Simulation summary

| compound | case | method | remark | result |
|---|---|---|---|---|
| Si(100)-(2×1), with one H on each dimer atom | etch step (*Si)2(*SiH)SiF + HF(g) → (*Si)2SiF2 + *SiH2 (HF breaking the Si-Si dimer bond; biaxially strained by +2%), 1.23 nm² cell | r2SCAN+rVV10 | - | dipole change Δμ per cell along the outward surface normal (TS minus starting surface) 0.08 e Å; Hirshfeld charge on the reacting F atom at the transition state -0.10 e; Hirshfeld charge on the reacting H atom at the transition state 0.10 e; change in outward dipole moment per cell from the initial surface to the adsorbed products -0.01 e Å |
| β-Si3N4(0001) with 6.0 × 10¹⁴ NH2/cm² and 6.0 × 10¹⁴ NH/cm² | etch step (*N)2(*NH)Ge(NH2) + HF(g) → (*N)2(*NH)GeF + NH3(g) (HF replacing NH2; Ge in place of the reacting Si atom), 1.50 nm² surface cell | r2SCAN+rVV10 | - | post-reaction outward dipole of the simulation cell minus that of the pre-reaction surface (any gas-phase product excluded) -0.19 e Å |
| Si0.5Ge0.5(100)(2×1) with two H per dimer (one on each atom) | etch step (*GeH)(*Si)2SiH + H2O(g) → (*GeH)(*Si)SiH(OH) + *SiH (H2O breaking the Si-Si back bond), reacting Si initially bonded to H (1.49 Å), Si (2.35 Å), Si (2.36 Å) and Ge (2.46 Å), breaking the 2.36 Å bond, cell area 1.22 nm² | r2SCAN+rVV10 | one random arrangement of the alloy | dipole change Δμ per cell along the outward surface normal (TS minus starting surface) 0.21 e Å; Hirshfeld charge on the reacting O atom at the transition state -0.14 e; Hirshfeld charge on the reacting H atom at the transition state 0.08 e; change in outward dipole moment per cell from the initial surface to the adsorbed products 0.16 e Å |
| H-capped 4H-SiC(000-1) | neutral N atom on Si's site, 0.98 nm² supercell | r2SCAN+rVV10 | includes a rearrangement of the surface; the dopant has lost some of that site's bonds | change in the cell's outward dipole (with N in the second atomic layer, from the slab with N in the sixth atomic layer) -0.03 e Å; change in the cell's outward dipole (with N in the fourth atomic layer, from the slab with N in the sixth atomic layer) -0.02 e Å |
| (0001)-oriented α-quartz (SiO2) with surface fluorine at an areal density of 9.7 atoms/nm² | etch step (*O)2SiF2 + CHF3(g) → (*O)SiF3 + *OCHF2 (CHF3 breaking the Si-O back bond), 1.44 nm² surface cell | r2SCAN+rVV10 | - | dipole change Δμ per cell along the outward surface normal (TS minus starting surface) 0.51 e Å; change in outward dipole moment per cell from the initial surface to the adsorbed products -0.04 e Å |
| fluorinated monoclinic ZrO2(-111), with 18.0 F per nm² | etch step *ZrF4 + HF(g) → *ZrF4-F + H (on 1 O) (HF splitting its H-F bond), at a site with one Zr that starts bonded to O at 1.97, O at 1.99, O at 2.24, F at 2.02, F at 2.07, F at 2.16 and F at 2.36 Å, 1.33 nm² cell | r2SCAN+rVV10 | the product is barely a minimum; the surface is metastable, as it has a lower form | change in outward dipole moment per cell from the initial surface to the adsorbed products -0.09 e Å |
| clean GaP(001)-2×4 with mixed dimers | reaction InCH3(g) → InCH3* (adsorption of a growth species), 2.36 nm² supercell | r2SCAN+rVV10 | a bond of the slab itself opens | change in the cell's outward dipole (with the molecule adsorbed, from the slab before adsorption) 0.13 e Å |
| bare bixbyite In2O3(111) | etch step CH3Cl(g) → CH3 (on 1 O) + Cl (on 2 In) (CH3Cl breaking its C-Cl bond), 1.78 nm² cell | r2SCAN+rVV10 | - | change in outward dipole moment per cell from the initial surface to the adsorbed products 0.01 e Å |